{"compound": "F loss from CF₂Br₂⁺ to give CFBr₂⁺ in the gas phase", "method": "ωB97M-V//ωB97X-D3(BJ)", "remark": "not checked against measurements", "ΔE of dissociation at 0 K [eV]": 2.24}
{"compound": "bare tungsten(110)", "system": "HfCl4 adsorbed on a full inhibitor layer of 1-hexene (bound by BuCHCH2 → C6H11* + ½ H2; 3.4 per nm²), less one molecule per cell,, supercell area of 1.48 nm²", "method": "rev-vdW-DF2//r2SCAN+rVV10", "remark": "not checked against measurements; it binds more strongly between the inhibitors", "non-dissociative adsorption energy (negative if bound) [eV]": -0.56}
{"compound": "bare RuAl (110) substrate", "system": "F atom (bonded to Al and Ru of the surface) of reacted SiF4 (split into F3Si (on Ru) and F (on Al and Ru)), 1.00 nm⁻² coverage", "method": "RPBE ΔSCF on r2SCAN+rVV10 geometries", "remark": "not checked against measurements; other products may be lower", "BE(F 1s) + Φ(adsorbate-free surface) − BE(F 1s, F bonded to Si in SiF₄ gas) [eV]": -5.58}
{"compound": "zincblende gallium(III) arsenide", "space_group": "F-43m", "system": "(C_As–Va_As) defect complex, charge 0, atom: Ga with 1 C at 1.98 Å and 2 As at 2.46 Å, 2.0 Å from the defect", "method": "HSE06 ΔSCF on r2SCAN geometries", "remark": "such values missed their lab check, which had only other elements; one k-point can split like atoms by about 0.3 eV", "ΔEB(Ga 2p) relative to the perfect crystal [eV]": 0.48}
{"compound": "the sublimation 1/2 Al2(dmae)2(Me)4(s) → AlC6H16NO(g)", "system": "molecular crystal, space group Pccn, 4 formula units per primitive cell, hypothetical packing copied from the In analogue", "method": "r2SCAN-D4//rev-vdW-DF2", "remark": "the same calculation in rev-vdW-DF2 missed its lab check on differences between like compounds", "sublimation energy excluding zero-point and thermal contributions [kJ/mol]": 131.3, "latent heat of sublimation at 298 K [kJ/mol]": 125.4}
{"compound": "CoCl₂ (10-14) surface", "system": "top Co atom (originally bonded to 5 Cl) carrying 1 NH3, cell area 1.49 nm²", "method": "r2SCAN+rVV10", "Bader charge q of the cobalt atom [e]": 1.24, "total Bader charge of the ligands [e]": 0.12, "displacement of the Co atom away from the surface [Å]": 0.25, "minimum Co-surface bond length [Å]": 2.39, "Nb(Co–surface), remaining": 5}
{"compound": "V_O near the a-Al₂O₃/a-In₃GaZn₂O₈ interface", "system": "1.4 Å into the amorphous Al2O3 from interface 2, total charge 0, reaction: the O vacancy + H2 → 2 H on its cations", "method": "HSE06 + transition-state theory with a kT/h prefactor", "remark": "one path at one site in one model; the reactants have a lower arrangement; not checked against measurements", "common logarithm of the forward rate coefficient in s⁻¹, with zero-point correction, at 125 °C": 3.8, "common logarithm of the forward rate coefficient in s⁻¹, with zero-point correction, at 400 °C": 7.7}
{"compound": "non-crystalline InGaZnO₄ formed by cooling at 3 kelvin per picosecond", "system": "In atom (bonded to 5 O; to 4 O without the defect; 3.47 Å from the defect) at an O vacancy (charge 0; the missing O was bonded to 3 Ga; nearest metals Ga at 1.7 Å, Ga at 1.9 Å, Ga at 2.4 Å, Ga at 2.8 Å and Zn at 3.3 Å)", "method": "r2SCAN", "remark": "such values missed their lab check, which had only other elements; a learned potential made the glass", "¹¹⁵In NMR quadrupolar coupling parameter C_Q [MHz]": 153, "EFG asymmetry parameter η": 0.22}